## ZnSn₄Se₅ [I4/mmm], at 1 GPa
DFT (r2SCAN) results
N(E) within ~0.2 eV of E_F: 0.063 states/eV per atom

## MgGaInO₄ [R3m], +1% [0001] uniaxial strain
DFT (PBE) results
average electron effective mass: 0.23 m₀

## Ru₂SrPbO₆ [Imm2]
SevenNet-0 (machine-learned potential) results
remark: without LO-TO splitting
highest-frequency Γ mode without LO–TO splitting: 508 1/cm

## NbTaY₂O₈ [C2], +1.5% [001] uniaxial strain
DFT (PBEsol) results
remark: without LO-TO splitting
highest-frequency Γ mode without LO–TO splitting: 796 1/cm

## HfPI [P3m1]
PET-MAD-S 1.6+D3(BJ) (machine-learned potential) results
bulk elastic modulus: 30 GPa

## ZrCo₂Si₂ [I4/mmm], +3% [001] uniaxial strain
DFT (PBEsol) results
cell volume per atom: 13.4 Å³/atom

## Ta₂AlScO₈ [Imm2]
SevenNet-0 (machine-learned potential) results
cell volume per atom: 11.4 Å³/atom

## RuB₂ [Pmmn], +2% [001] uniaxial strain
optB88-vdW results
N(E) within ~0.2 eV of E_F: 0.229 states/eV per atom
strain energy per atom: 6.628 meV atom⁻¹
σ (uniaxial, tension positive): 11.27 GPa

## ordered Hf₀.₇₅Zr₀.₂₅S₂ [C2/m]
DFT (PBE) results
cell volume per atom: 22.0 Å³/atom

## Al₂B₂N₃P [P-6m2]
PBE+D3(BJ) results
remark: without LO-TO splitting
highest-frequency Γ mode without LO–TO splitting: 1166 1/cm

## Mg3Zn2S5 [I4/mmm], at 20 GPa
MACE-MPA-0 (machine-learned potential) results
cell volume per atom: 14.5 Å³/atom

## Al₄PSbAs₂ [I-4], (001) in-plane biaxial strain of +0.8%
DFT (PBEsol) results
remark: without LO-TO splitting
highest-frequency Γ mode without LO–TO splitting: 386 1/cm